compound  system  functional  remark  net Ru atom uptake per ALD cycle at 200 °C [atoms/nm²]
thermal ALD of Ru on Ru(0001) using RuF5 and HCHO  doses: 10 Pa for 2 s then 100 Pa for 10 s, with 5 s purges  a mean-field microkinetic model on rev-vdW-DF2 (worse than guessing on published processes)  this model missed its lab check; by-products leave only because the model's crowding weakens their binding; self-limited growth  0.26